Task: estimate the LAK on r²SCAN geometries result for an O atom (bonded to 2 In and 1 Ga; 3.01 Å from the defect) at an O vacancy (charge 0; the missing O was bonded to 3 In and 1 Ga; nearest metals Ga at 1.6 Å, In at 2.0 Å, In at 2.6 Å, In at 2.6 Å and In at 3.6 Å) in amorphous phase of In-Ga-Zn-O with 3:2:1 cation stoichiometry (remark: such values missed their lab check; a learned potential made the glass).
Answer: quadrupole coupling C_Q of ¹⁷O 5.50 MHz

Task: estimate the LAK on r²SCAN geometries result for an O atom (bonded to 1 In and 2 Ga; 3.31 Å from the defect) at an O vacancy (charge 0; the missing O was bonded to 3 Ga; nearest metals Ga at 1.5 Å, Ga at 1.7 Å, Ga at 1.9 Å, Ga at 3.6 Å and Ga at 3.6 Å) in amorphous oxide of In and Ga in the atomic ratio 1:5 (remark: such values missed their lab check; a learned potential made the glass).
Answer: quadrupole coupling C_Q of ¹⁷O 5.45 MHz